Calculated properties

rev-vdW-DF2 predicts that NbMoS2Se2 (P-6m2) has an electronic DOS in a window of about ±0.2 eV centered on the Fermi energy of 0.565 states/eV per atom.